{"compound": "WSeTe", "space_group": "P6₃mc, #186", "system": "2D form, layer count 2", "method": "HSE06@PBE", "theoretical bandgap [eV]": 1.32}
{"compound": "Sb₆SSe₂Te₆", "space_group": "Cm, #8", "system": "2D form, thickness 1 layer", "method": "HSE06@PBE", "theoretical bandgap [eV]": 1.22}
{"compound": "monoclinic bismuth(III) oxide (010) surface", "system": "12.1 Å slab", "method": "HSE06@PBE", "theoretical bandgap [eV]": 3.19, "observed": "bulk Bi2O3 (α, monoclinic, P21/c): band gap = 2.8 eV"}
{"compound": "TiCoNiSi₆ (100) surface", "space_group": "I4mm, #107", "system": "7.3 Å slab", "method": "r2SCAN+rVV10", "theoretical bandgap [eV]": 0.00}
{"compound": "lithium gallium sulfide", "space_group": "C2, #5", "method": "HSE06", "theoretical bandgap [eV]": 2.47, "observed": "LiGaS2 (Pna21): band gap = 4.15 eV"}
{"compound": "zinc-blende ZnSe", "space_group": "F-43m", "method": "HSE06@PBE", "theoretical bandgap [eV]": 2.30, "observed": "band gap = 2.58 eV (sphalerite, at Γ)"}
{"compound": "HfZr₂CN₂ (001) surface", "space_group": "Immm, #71", "system": "19.6 Å slab", "method": "PBE", "theoretical bandgap [eV]": 0.00}
{"compound": "VMoN₂ (11-20) surface", "space_group": "P6₃/mmc, #194", "system": "4.2 Å slab", "method": "PBE", "theoretical bandgap [eV]": 0.00}